DFT results

RPBE//rev-vdW-DF2 predicts that the reaction HCl* → Cl* + H* on Al-terminated θ-CuAl2(001) precovered with 5.5 Cl per nm² (supercell area of 1.46 nm²) has a reverse barrier referenced to the products adsorbed separately of 1.09 eV. transition-state theory on rev-vdW-DF2//r²SCAN+rVV10 predicts that tetrakis(dimethylamido)hafnium adsorbed on a full inhibitor layer of 1-octanethiol (bound by OctSH → C8H17S* + ½ H2; 6.1 per nm²) on bare Cu(111) (1.48 nm² cell, gas at 10 Pa) (remark: not checked against measurements; with estimated vibrations) has a log10 θ$_{mol}$,eq (fractional, non-reactive) at 250 °C of -11.7. optB88-vdW//r²SCAN+rVV10 gives the reaction [C5H7O2]* + Mo(NMe2)4 → NMe2* + [C5H7O2]Mo(NMe2)3* (Mo(NMe2)4 = tetrakis(dimethylamido)molybdenum) at a full inhibitor layer of acetylacetone (enol) (bound by Hacac → C5H7O2* + ½ H2; 2.7 per nm²), less one molecule per cell, on clean W(110) surface (surface cell area 1.48 nm²) (remark: not checked against measurements; from a constrained structure, not a true saddle; its electronic state is in doubt) an activation barrier relative to the adsorbed state of 2.74 eV. RPBE gives Co(0001) under 1.5% of biaxial compression a d-band center ε$_{d}$ (top-layer Co, vs. E$_{F}$) of -1.39 eV. transition-state theory on optB88-vdW//r²SCAN+rVV10 predicts that Mo(CO)6 adsorbed on a full inhibitor layer of benzotriazole (bound by benzotriazole → C6H5N3*; 2.0 per nm²) on clean Mo(110) surface (surface cell area 1.54 nm², p = 10 Pa) (remark: not checked against measurements; with estimated vibrations) has a log10 θ$_{mol}$,eq (fractional, non-reactive) at 250 °C of -6.6. LDA gives perovskite-type SrHfO$_{3}$ ((111) film at 0% biaxial strain, space group Pnma, pseudocubic axes a ≤ b ≤ c) (remark: the same calculation in PBEsol on the r2SCAN+rVV10 structure missed its lab check) an optical relative permittivity parallel to a of 4.44, an ion-clamped dielectric constant along b of 4.47 and an ε^∞_cc of 4.47. r²SCAN+rVV10 gives the reaction GeCl4 → GeCl3* + Cl* (opening one of the surface's Si-Si bonds) on Si(100)-(2×1) with H-Si-Si-H surface dimers (one H per dimer atom) (surface cell area 1.18 nm²) (remark: not checked against measurements) a reaction energy with the products still adsorbed, referenced to the separated reactants of -0.84 eV. r²SCAN + Boltzmann transport gives CsCl-type LuPd (Pm$\bar{3}$m) (remark: this method missed its lab check) a ρ$_{ph}$(295 K) of 7.76 uOhm cm, a ρ$_{ph}$(373 K) of 9.86 uOhm cm and a ρ$_{ph}$(673 K) of 17.9 uOhm cm. optB88-vdW//r²SCAN+rVV10 gives the reaction O-H* + MoO2Cl2 → O-MoO2Cl* + HCl at a full inhibitor layer of butylphosphonic acid (bound by BuPO3H2 + OH* → PC4H10O3* + H2O; 0.7 per nm²) on methylated amorphous SiO2 (a model of SiOCH), with 2.8 Si-CH3 and 1.4 OH per nm² (1.45 nm² cell) (remark: not checked against measurements; one patch of a glass that a learned potential made; the slab may have a lower form) a reaction energy with the products still adsorbed, referenced to the separated reactants of 0.11 eV. detailed balance with unit sticking on rev-vdW-DF2 gives SiClF3 adsorbed on Si-terminated tetragonal WSi2(112) (remark: this method missed its lab check on binding energies) a log10 of the desorption rate constant in s⁻¹ at 200 °C of 13.3, a log10 of the desorption rate constant in s⁻¹ at 300 °C of 13.6 and a log10 of the desorption rate constant in s⁻¹ at 400 °C of 13.8. r²SCAN+rVV10 gives a surface Ru atom (bonded to 9 Ru, and to N and Hf of the adsorbate; 0.2 Å above the adsorbate-free surface's top heavy atom; one of 2 alike) beside intact adsorbed Hf(NEtMe)4 on clean Ru(0001) surface (adsorption density 0.63 nm⁻²) a shortest Ru–Ru bond length of 2.64 Å, a largest bond length d(Ru–Ru) of 2.88 Å, a Ru–N(ads) bond length of 2.25 Å and a Ru–Hf(ads) bond length of 2.83 Å. PBEsol + Boltzmann transport with a constant mean free path predicts that CaPtCd (Pnma) (r2SCAN structure, axes b < a < c) (remark: the same calculation in r2SCAN missed its lab check) has an ordinary R$_{H}$ (B ∥ a, B → 0, 295 K) of 0.380 ×10⁻¹⁰ m³/C, an ordinary R$_{H}$ (B ∥ b, B → 0, 295 K) of -3.23 ×10⁻¹⁰ m³/C, a R$_{H}$ (ordinary, B → 0, B ∥ c, T = 295 K, negative if electron-like) of -1.56 ×10⁻¹⁰ m³/C and an ordinary ⟨R$_{H}$⟩ (295 K, B → 0, orientation average) of -1.47 ×10⁻¹⁰ m³/C. ωB97M-V/SMD//B3LYP-D4 gives F⁻ attack on a GeH$_{2}$(OH)-SiH$_{3}$ cluster representing SiGe with Ge–Si bond rupture in aqueous medium (associative pathway, 3 additional explicit waters, etchant concentration 1 mol/L) (remark: this method missed its lab check; no saddle was found, so a constrained structure stands in for it) a relative electronic energy of TS1 (Ge–F bond forming, separated reactants = 0) of 0.1 kJ/mol, a second-step (Ge–Si bond scission) transition-state electronic energy relative to the reactants at infinite separation of 78.6 kJ/mol and an electronic energy of TS3 (Ge–O bond formation) relative to separated reactants of 74.0 kJ/mol. PBE0-D3(BJ)/SMD//B3LYP-D4 gives the aqueous reaction Si(CH3)2(OCH2CH3)(CH2OC(O)(C(CH3)(=CH2))) + H2O → Si(OH)(CH3)2(CH2OC(O)(C(CH3)(=CH2))) + CH3CH2OH (solutes in molecular (undissociated) form, 1 M in pure water, implicit solvation only) (remark: checked against only a few measurements) a reaction free energy at 25 °C of -10.9 kJ/mol. r²SCAN+rVV10 predicts that GaN(0001), with OH on three in four of the top Ga atoms and H2O on the rest, after replacing 2.9 OH per nm² by F (1.05 nm² cell) (remark: the polar slab has an unscreened field; the starting surface has a lower form) has a pre-modification mean Bader charge of surface Ga that becomes bonded to 1 added F of 1.74 e, an average Bader charge on surface Ga atoms with 1 added F, after surface modification of 1.78 e, a mean interatomic distance, prior to modification, along the Ga–N back bonds that stay intact, for surface Ga binding 1 added F of 1.949 Å and a d$_{bb}$(Ga–N), mean over intact back bonds, after modification, surface Ga bonded to 1 added F of 1.939 Å. r²SCAN+rVV10 predicts that a free-standing α-Al$_{2}$O$_{3}$(0001) slab (corundum, R$\bar{3}$c) with 7 cation layers (indexed on a 4.8 × 4.8 × 13.0 Å cell, 2×2 cell, bare, doped with 1 Y for Al per 78 Å² cell, dopants in the middle layers) (remark: not checked against measurements) has a solution energy (taking up bixbyite Y2O3 and giving off corundum) of 2.652 eV per Y and a doping-induced change in vacuum-level offset (absolute value) of 0.39 eV. r²SCAN+rVV10 predicts that a free-standing (001) film of 6 cation layers cut from monoclinic (P21/c) ZrO2 (with 1 × (O replaced by 2 F) on each face per 27 Å² cell) (remark: not checked against measurements) has an average bond length of 2-fold coordinated surface F of 2.15 Å, an average Bader charge on surface F atoms bonded to 2 cations of -0.76 e, an average bond length of 2-fold coordinated surface O of 1.96 Å, an average Bader charge on surface O atoms bonded to 2 cations of -1.22 e, an average bond length of 3-fold coordinated surface O of 2.11 Å and an average Bader charge on surface O atoms bonded to 3 cations of -1.31 e. HSE06 ΔSCF on r²SCAN+rVV10 geometries predicts that a surface Al atom (bonded to 3 N, and to Cl of the adsorbate; level with the adsorbate-free surface's top heavy atom; Al-N 1.84 to 1.94 Å, Al-adsorbate Cl 2.24 Å; one of 2 alike) beside intact adsorbed TiCl4 on bare AlN(10-10) (coverage 1.08 per nm²) (remark: its lab check passed, but had no case like this; partly dissociated, with a bond stretched by over 18%) has an Al 2p3/2 CLS relative to the substrate component of 1.28 eV. r²SCAN-D4/SMD//B3LYP-D4 gives F⁻ attack on a Ge(OH)$_{3}$-SnH$_{3}$ cluster representing GeSn with Ge–Sn bond rupture in aqueous medium (associative pathway, 3 additional explicit waters, etchant concentration 1 mol/L) (remark: this method missed its lab check) a relative free energy ΔG of the bond-cleaved intermediate Int3 bearing a new group on the centre at 25 °C (separated reactants taken as zero) of 67.1 kJ/mol, a ΔG(isolated reactants → H-transfer TS4) at 25 °C of 86.2 kJ/mol and a Gibbs free energy of the product complex relative to the separated reactants at 25 °C of 26.9 kJ/mol. PBE0-D3(BJ) gives the gas-phase reaction Fe(iPr-fmd)3 → Fe(iPr-fmd)2 + iPr-fmd (iPr-fmd: N,N'-diisopropylformamidinato) (remark: a ground state's spin is unsure) a minimum Fe-N distance to the leaving ligand in the reactant of 2.112 Å, a longest Fe–N distance to the leaving group in the reactant of 2.119 Å, a total Wiberg-Mayer bond index to the leaving ligand of 0.66, a sum of Bader atomic charges over the leaving ligand in the reactant of -0.60 e and a bond snapping energy (electronic, unrelaxed fragments) of 279 kJ/mol. PBE0-D3(BJ) predicts that the gas-phase reaction MoCp(allyl)(CO)2 → MoCp(CO)2 + allyl has a minimum Mo-C distance to the leaving ligand in the reactant of 2.205 Å, a longest Mo–C distance to the leaving group in the reactant of 2.316 Å, a total Wiberg-Mayer bond index to the leaving ligand of 1.35, a sum of Bader atomic charges over the leaving ligand in the reactant of -0.29 e and a bond snapping energy (electronic, unrelaxed fragments) of 394 kJ/mol. HSE06-D3(BJ)//r²SCAN+rVV10 predicts that (cyclopentadienyl)trimethoxohafnium adsorbed on β-Si3N4(0001) with 6.0 OH and 6.0 NH per nm² (1.50 nm² cell) (remark: not checked against measurements; the slab has a lower form) has a molecular ΔE$_{ads}$ (negative for binding) of -1.21 eV. LDA gives wz-ZnO:Na,Al with 8.33% Na and 8.33% Al as percentages of all cation sites (cell and ions relaxed to zero stress, single Zn$_{40}$Na$_{4}$Al$_{4}$O$_{48}$ SQS cell) (remark: the same calculation in r2SCAN+rVV10 missed its lab check) an ordinary component of the high-frequency dielectric tensor, E ⊥ c of 4.59 and an ion-clamped dielectric constant parallel to c of 4.62. r²SCAN+rVV10 gives a Sb atom (bonded to 3 Si) of gaseous tris(trimethylsilyl)antimony (Sb(SiMe3)3) (isolated molecule) a r(Sb-Si) of 2.58 Å.